{"formula": "perovskite cell of 8 BaZrO3 units with 2 of its barium atoms replaced by calcium", "case": "one quasi-random cell, stress-free, space group Pmm2, pseudocubic axes a ≤ b ≤ c, single domain at 0 K and fixed strain", "xc": "DFT (PBEsol)", "remark": "not checked against measurements; the perovskite cell's tilts and polarity may come from its cation order; the cell is polar, so this may be a frozen ferroelectric's response", "secant permittivity along a between ±1 MV/cm": 61.1, "dielectric polarisation induced along a by a 1 MV cm⁻¹ field [μC/cm2]": 5.32, "energy-storage density W at E = 1 MV/cm (E ∥ a) [J/cm³]": 2.68}